Crystal, Symmetry, Theory, Average nearest-neighbor distance at the 7-coordinate Hf site [Å]
Hf2Ag2ZnF14, C2/m, HSE, 2.045